First-principles data

tetragonal Sn$_2$In (001) surface (I4/mmm), film thickness 14.7 Å by r2SCAN+rVV10+SOC → theoretical energy gap 0.00 eV
BaCaWO3F4 (Cc) by HSE → theoretical energy gap 4.98 eV